## Ba₂Ni₂Ge [R3̄m, #166]
r²SCAN+rVV10 results
volume dependence of the magnetic moment, ∂ln m/∂ln V: -0.92
incompressibility K: 25.5 GPa

## Ba₃Pt₂Bi₇ [P2/m, #10]
r²SCAN+rVV10 results
average volume per atom: 32 Å^3/atom

## Ru₂SnSi [P4/mmm, #123]
DFT-r2SCAN results
average volume per atom: 14 Å^3/atom

## Li₂YScPd₂Sn₂ [P4̄m2, #115]
DFT-r2SCAN results
VB1–VB2 splitting: 0.22 eV

## La₃Zn₄Sn₂ [C2/m, #12]
DFT-r2SCAN results
second-order elastic constant C44: 41.6 GPa
second-order elastic constant C55: 28.4 GPa
second-order elastic constant C66: 53.3 GPa
second-order elastic constant C15: -15.9 GPa
second-order elastic constant C25: 5.3 GPa
second-order elastic constant C35: -12.2 GPa

## Rh₂Se₃ [R3̄c, #167]
DFT-r2SCAN results
theoretical Eg: 0.0 eV

## YAu₂ [I4/mmm, #139]
DFT-r2SCAN results
electron occupation of the 4d subshell per yttrium atom: 2.2
occupied Y 4d band centre relative to EF: -3.02 eV
electron occupation of the 5d subshell per gold atom: 9.6
occupied Au 5d band centre relative to EF: -4.85 eV

## La₇Ru₄C₉ [C2/m, #12], Ru-99 Mossbauer data
DFT-r2SCAN results
average isomer shift relative to Ru metal: 0.12 mm/s

## Hf5Zr [P-62m]
DFT-r2SCAN results
bulk modulus B0: 108 GPa

## YMo2Fe5Co5 [P-1]
DFT-r2SCAN results
D(EF): 0.82 per eV per atom

## Y8AsTe3S3 [R-3m]
r²SCAN+rVV10 results
unscreened plasma frequency: 2.39 eV
root-mean-square Fermi velocity: 4.23 ×10⁵ m/s
bulk resistivity × electron mean free path: 39.2 ×10⁻¹⁶ Ω m²
ωp,min: 1.40 eV
ħω_p (max): 2.76 eV
ρλ along the most favorable axis: 29.6 ×10⁻¹⁶ Ω m²

## Pd₆Ag₂BAs [R3̄, #148]
DFT-r2SCAN results
electron occupation of the 4d subshell per palladium atom: 9.3
occupied Pd 4d band centre relative to EF: -2.89 eV
electron occupation of the 4d subshell per silver atom: 9.8
occupied Ag 4d band centre relative to EF: -4.38 eV
electron occupation of the 2p subshell per boron atom: 2.3
occupied B 2p band centre relative to EF: -4.80 eV

## Zn2InSbO6 [C2/c]
r²SCAN shifted to the HSE06 gap results
long-wavelength index of refraction: 1.88
ε_inf: 3.52
optical constant n at 589 nm: 1.93
long-wavelength Δn: 0.018
double refraction for 589 nm light: 0.017
νd: 20

## C₈H₂₂MnSi₂ [P1̄, #2]
r²SCAN+rVV10 results
net magnetization: 0.0 μB per atom

## C₅H₄N₂O₅Pb [P2₁/c, #14]
r²SCAN+rVV10 results
electron effective mass along a direction 9° from [001]: 1.6 m0
effective mass of electrons along the crystallographic b axis: 2.0 m0
effective mass of conduction electrons along a direction inclined 9° to the reciprocal lattice vector a*: 5.2 m0

## La₄Sn₂O [I4/mmm, #139]
DFT-r2SCAN results
ħω_p (intraband, unscreened): 2.18 eV
unscreened plasma energy (minimum over polarisation directions): 1.94 eV
lowest plasmon frequency: 8.61 eV
solar absorptance of an opaque sample: 54 %
luminous transmittance of a 10 nm thick film: 35 %
bandwidth of hyperbolic dispersion: 0.00 eV